DFT results

formula & symmetry & case & theory & remark & substitution energy [eV] \\
\hline
K$_{3}$NaZn$_{2}$Sn$_{2}$ & Pm & Cs$_{\mathrm{K}}$ (site 3 of 3), 1 in 12 & DFT (PBEsol) & - & 0.0 \\
Cd3ZnSe2Te2 & Pm & I substituting for Se (next to 3 Cd and 1 Zn), 1 in 8 & DFT (LDA) & doubtful: it includes the strain energy of another functional's geometry & 0.8 \\
Hf$_{5}$In & P-62m & Zr$_{\mathrm{Hf}}$ (next to 10 Hf and 2 In), 1 in 30 & PET-MAD-S 1.6 (machine-learned potential) & - & 0.0 \\
Ca$_{3}$YAu$_{4}$ & Im-3m & Na$_{\mathrm{Ca}}$, 1 in 12 & MACE-MPA-0 (machine-learned potential) & - & 0.9 \\